First-principles data

HHfITe (R3m, No. 160), 2D sheet, 3 layers by r2SCAN+D3(BJ) -> height between the outermost atoms 19.08 Å, mean spacing of the layers 7.543 Å
BiSe4Te (P-1, No. 2), 2D sheet, 2 layers by rVV10 (remark: doubtful: the cells may differ in a second way, such as a distortion that only some of them made, so their differences needn't come from the stated change) -> height between the outermost atoms 9.398 Å, mean spacing of the layers 5.953 Å
SSeTa, neutral vacancy on the Se sublattice in a sheet, 36-atom cell by r2SCAN -> height between the outermost atoms 3.321 Å, mean outward shift of the defect site's first shell of neighbours 0.399 Å, largest shift of a host atom 0.991 Å
Hf3S3Se2Te, neutral antisite S on the Se sublattice in a sheet, 36-atom cell by r2SCAN -> height between the outermost atoms 3.263 Å, mean outward shift of the defect site's first shell of neighbours -0.012 Å, largest shift of a host atom 0.027 Å